Simulation summary

formula & space group & case & functional & remark & result \\
\hline
GeSi3 & #10 & (010) plane strained biaxially by -1% & PBEsol & - & lowest optical phonon frequency at Γ (imaginary shown as negative) 68.56 cm⁻¹ \\
SiO2 & #33 & - & rigid-ion Morse (force field) & doubtful & lowest optical phonon frequency at Γ (imaginary shown as negative) -43.74 cm⁻¹ \\
SnPtTe4 & #10 & - & PET-OMAD-S (machine-learned potential) & - & lowest optical phonon frequency at Γ (imaginary shown as negative) 35.64 cm⁻¹ \\
Pb2FeWO6 & #225 & keeping the Ba2FeWO6 lattice & PET-OMat-S (machine-learned potential) & - & lowest optical phonon frequency at Γ (imaginary shown as negative) -133.8 cm⁻¹ \\
Sr2IrPtIn4 & #38 & keeping the Sr2CoIrIn4 lattice & PBEsol & - & lowest optical phonon frequency at Γ (imaginary shown as negative) 71.41 cm⁻¹ \\
Ta3Mn & Cmmm & on the lattice of W3Mn & PET-OMat-S (machine-learned potential) & - & lowest optical phonon frequency at Γ (imaginary shown as negative) 84.97 cm⁻¹ \\
WNi2Au & #123 & - & MACE-MPA-0 (machine-learned potential) & - & lowest optical phonon frequency at Γ (imaginary shown as negative) 67.81 cm⁻¹ \\
WTa2Mo3 & Cmm2 & - & SevenNet-l3i5 (machine-learned potential) & - & lowest optical phonon frequency at Γ (imaginary shown as negative) 39.13 cm⁻¹ \\
MgZnSeTe & R3m & - & BEEF-vdW & - & lowest optical phonon frequency at Γ (imaginary shown as negative) 40.32 cm⁻¹ \\
LaIr2B2N & #139 & ε_[001] = +0.8%, uniaxial & HSE06 & - & lowest optical phonon frequency at Γ (imaginary shown as negative) 103.0 cm⁻¹ \\
LaZn2Al2 & #139 & - & PBEsol & - & lowest optical phonon frequency at Γ (imaginary shown as negative) 92.14 cm⁻¹ \\
ZrRhP & #216 & - & PET-OMat-S+D3(BJ) (machine-learned potential) & - & lowest optical phonon frequency at Γ (imaginary shown as negative) 239.8 cm⁻¹; isotropic average of the lattice thermal conductivity tensor at 300 K 21.16 W/m-K; average lattice thermal conductivity of the isotopically pure crystal at 300 K 21.64 W/m-K \\